Simulation summary

We ran r2SCAN on BaCu2O2 (barium copper oxide) (P-3m1) and found that its net magnetic moment is 0.0 μB/atom.
We ran AFQMC on cohesion (with the RPA's size correction) on AlPO4 (I-4) and found that its cohesive energy by AFQMC is 5.89 eV per atom and its share of the cohesive energy that comes from correlation is 32 %.
We ran r2SCAN on the Na-Hg-Bi compound NaHgBi (P63/mmc) and found that its net magnetic moment is 0.0 μB/atom.
We ran r2SCAN on the (110) surface plane of V-Mo compound VMo3 (P4/mmm) and found that its work function is 4.6 eV.
We ran r2SCAN+D4 on Nb2O3 (C2/c) and found that its formation energy is -2.5 eV/atom.
When NbMo2Rh (P42/mmc) is calculated with r2SCAN, the volume is 16 Å³/atom.
When WMoO6 (tungsten molybdenum oxide) (P3) is calculated with the Bethe-Salpeter equation (on r2SCAN's bands), the binding energy of the lowest singlet exciton by the Bethe-Salpeter equation is 0.587 eV, the separation of the lowest singlet from the first that isn't dark is 49 meV and the height of the lowest singlet exciton above the lowest triplet is 319.7 meV.
We ran r2SCAN+rVV10 on the (001) surface plane of YBi2O3Cl3 (P21/m) and found that its surface energy is 0.2 J/m2.
When manganese bismuthide (P63/mmc) is calculated with r2SCAN, the net magnetic moment is 2.0 μB/atom. As measured, MnBi (NiAs type, P63/mmc) has a saturation moment per atom of 1.9 μB.
When the Co-Ni compound Co2Ni (C2/c) is calculated with r2SCAN, the density is 9.15 g/cm³, the energy above competing phases is 30 meV/atom, the cohesive energy is 4.69 eV/atom and the states at Fermi level is 0.76 per eV per atom.
We ran r2SCAN on MnRuRhP (P4/nmm) and found that its formation energy is -0.4 eV/atom.
We ran PBE on FeWN2 (P63/mmc) and found that its volume is 10 Å³/atom.
We ran G0W0 from r2SCAN on dirubidium peroxide (Immm) and found that its computed excess of the least direct gap over the band gap by G0W0, before the exciton is 0.06 eV.
When BaCo2(PO4)2·H2O (C2) is calculated with r2SCAN, the largest atomic moment is 2.54 μB, the magnetisation is 0.00 T and the lead of parallel spins over the best other order is -12 meV per magnetic atom.
When Co3PdH (cobalt palladium hydride) (Pm-3m) is calculated with r2SCAN, the formation energy is 0.1 eV/atom.
When NbVBr2Cl4 (C2) is calculated with r2SCAN+U+rVV10, the formation energy is -1.4 eV/atom.